Computed values

Compound & Symmetry & System & Method & a-axis lattice constant [Å] & c [Å] & Average distance from the impurity site to the 6 nearest atoms [Å] & Relative change in volume per atom [%] \\
\hline
Ti$_{2}$CN & No. 166 & Ti-site vanadium, 1 out of 14 & PBEsol & 2.993 & 14.72 & 2.101 & -0.770 \\